Calculated properties

Task: estimate the HSE06 result for the neutral Bi vacancy (V_Bi) in orthorhombic Na3Sr2CaSb2Bi (Amm2) (36-atom supercell, elemental reference states) (remark: doubtful: it includes the strain energy of another functional's geometry).
Answer: ΔE_f 3.16 eV

Q: What does MACE-MPA-0 (machine-learned potential) give for a neutral Ni-on-C antisite in Ni3AuC (Pm-3m) (35-atom cell, from the pure elements) (remark: doubtful)?
A: The ΔE_f is 1.67 eV.

Task: estimate the SevenNet-0 (machine-learned potential) result for a neutral Cs-on-Sr antisite (Cs_Sr) in tetragonal CsSrF3 (P4/mbm) (40-atom supercell, elemental reference states) (remark: doubtful).
Answer: ΔE_f 5.93 eV

Q: What does HSE06 give for the neutral Ti vacancy (V_Ti) in tetragonal TiMo5Pt2 (P-4m2) (32-atom supercell, elemental reference states) (remark: doubtful: it includes the strain energy of another functional's geometry)?
A: The ΔE_f is 3.74 eV.

Task: estimate the SevenNet-l3i5 (machine-learned potential) result for the neutral B vacancy (V_B) in triclinic CuB2SnO6 (P-1) (30-atom supercell, elemental reference states).
Answer: ΔE_f 9.05 eV

Task: estimate the HSE06 result for neutral He at an interstitial site (He_i) in trigonal SrBPO5 (P3121) (24-atom supercell, elemental reference states).
Answer: ΔE_f 0.95 eV

Task: estimate the rev-vdW-DF2 result for the neutral S vacancy (V_S) (site 1 of 4) in trigonal Zn4S2SeTe (P3m1) (48-atom supercell, elemental reference states) (remark: doubtful: it includes the strain energy of another functional's geometry).
Answer: ΔE_f 3.38 eV

Task: estimate the HSE06 result for the neutral Sc vacancy (V_Sc) in tetragonal ScZrZn2 (P4/mmm) (32-atom supercell, elemental reference states) (remark: doubtful: it includes the strain energy of another functional's geometry).
Answer: ΔE_f 2.35 eV

Q: What does MACE-MPA-0 (machine-learned potential) give for a neutral P-on-Al antisite (P_Al) (site 3 of 6) in monoclinic Al3P2As (Pm) (48-atom supercell, elemental reference states)?
A: The ΔE_f is 2.72 eV.

Task: estimate the r2SCAN result for the neutral Al vacancy (V_Al) (next to 3 Ni and 3 Pd) in trigonal Zr2Pd3NiAl2 (P3m1) (32-atom supercell, elemental reference states).
Answer: ΔE_f 2.98 eV

Task: estimate the HSE06 result for the neutral Na vacancy (V_Na) (4-fold site) in weberite (Na2MgAlF7) (44-atom supercell, elemental reference states) (remark: doubtful: it includes the strain energy of another functional's geometry).
Answer: ΔE_f 7.88 eV

Task: estimate the r2SCAN result for the neutral In vacancy (V_In) in tetragonal Rh2NiInC (P4/mmm) (30-atom supercell, elemental reference states).
Answer: ΔE_f 1.68 eV

Task: estimate the r2SCAN+D4+SOC result for the neutral Ag vacancy (V_Ag) (site 2 of 5) in tetragonal Ag12InAl3 (P4/mmm) (32-atom supercell, elemental reference states) (remark: doubtful: it includes the strain energy of another functional's geometry).
Answer: ΔE_f 1.01 eV

Q: What does r2SCAN+rVV10 give for the neutral Ir vacancy (V_Ir) (site 3 of 3) in tetragonal Ir3NiSi2 (P-4m2) (24-atom supercell, elemental reference states)?
A: The ΔE_f is 2.00 eV.

Q: What does MS0 give for a neutral Pd vacancy (site 2 of 2) in ZrPd3 (I4/mmm) (32-atom cell, Zr-rich) (remark: doubtful: it includes the strain energy of another functional's geometry)?
A: The ΔE_f is 1.17 eV.

Q: What does r2SCAN give for a neutral Sc-on-Hf antisite in Sc3HfSn2C2 (P3m1) (32-atom cell, from the pure elements)?
A: The ΔE_f is 0.11 eV.

Q: What does LDA give for the neutral Ge vacancy (V_Ge) (site 1 of 2) in 4H-GeC (supercell of 32 atoms, under germanium-rich conditions) (remark: doubtful: it includes the strain energy of another functional's geometry)?
A: The ΔE_f is 6.72 eV.

Q: What does PBEsol give for a neutral Co vacancy (site 5 of 5) in IrCo14Ni (P4/mmm) (32-atom cell, from the pure elements)?
A: The ΔE_f is 2.00 eV.

Q: What does SOGGA11 give for a neutral Co vacancy (7-fold site) in V4Co5Sb5 (I-4) (28-atom cell, from the pure elements) (remark: doubtful: it includes the strain energy of another functional's geometry)?
A: The ΔE_f is 1.69 eV.

Q: What does PBEsol give for the neutral Sb vacancy (V_Sb) (site 2 of 2) in tetragonal Ba8Sb5Te (I-4) (28-atom supercell, elemental reference states)?
A: The ΔE_f is 1.42 eV.

Q: What does PBEsol give for a neutral Si vacancy in CaNbSi2O7 (C2) (33-atom cell, from the pure elements)?
A: The ΔE_f is 3.69 eV.

Q: What does rVV10 give for a neutral Se-on-Pt antisite (Se_Pt) (site 3 of 3) in monoclinic SnPt3Se8 (P2/m) (24-atom supercell, elemental reference states)?
A: The ΔE_f is 1.56 eV.

Task: estimate the rVV10 result for the neutral I vacancy (V_I) in rhombohedral LaF2I (R-3m) (32-atom supercell, elemental reference states).
Answer: ΔE_f 3.78 eV

Task: estimate the r2SCAN+rVV10 result for the neutral As vacancy (V_As) (site 1 of 3) in monoclinic Ga3B3NAs5 (P2) (24-atom supercell, elemental reference states).
Answer: ΔE_f 0.90 eV